Calculated properties

With r2SCAN+rVV10, we obtain for a film of ZrO₂ (100) [P4₂/nmc] on CuAlS₂ (110) [I4̄2d] an interface separation energy of 1.76 J m-2, a minimum distance across the interface d_min of 1.83 Å and an interface dipole barrier of -2.94 eV.
Calculations on R-3m Sb(0001) on P4/mmm TiAl(101) with r2SCAN+rVV10 yield an interface separation energy of 1.28 J m-2, a minimum distance across the interface d_min of 2.69 Å and a V_CPD of -0.16 eV.